Computed values

polar orthorhombic (Pca21) HfO2 with Y on 6.25% of the cation sites and compensating vacancies on 1.56% of the O sites, lattice-matched to the polar phase's (001) plane under -1% biaxial strain, own minimum-energy orientation, cation disorder from a single Hf30Y2O63 SQS; DFT-LDA (remark: not checked against measurements); energy relative to the polar Pca21 film 0.0 meV per formula unit
Y/Nb co-substituted Pca2₁ HfO2 (Y on 6.25% of cation sites, Nb on 6.25% of cation sites), lattice-matched to the polar phase's (001) plane under -2% biaxial strain, own minimum-energy orientation, cation disorder from a single Hf28Y2Nb2O64 SQS; DFT-LDA (remark: not checked against measurements); energy relative to the polar Pca21 film -23.9 meV per formula unit
polar orthorhombic (Pca21) HfO2 with La on 12.5% of the cation sites and compensating vacancies on 3.12% of the O sites, clamped to the polar phase's (001) plane at +2% biaxial strain, in its own lowest orientation, one quasi-random Hf28La4O62 cell; r2SCAN meta-GGA (remark: not checked against measurements; the polar phase is strongly distorted); energy relative to the polar Pca21 film -13.5 meV per formula unit
polar orthorhombic (Pca21) ZrO2 with Zn on 3.12% of the cation sites and compensating vacancies on 1.56% of the O sites, lattice-matched to the polar phase's (111) plane under 0% biaxial strain, own minimum-energy orientation, cation disorder from a single Zr31ZnO63 SQS; r2SCAN meta-GGA (remark: not checked against measurements); energy relative to the polar Pca21 film 0.0 meV per formula unit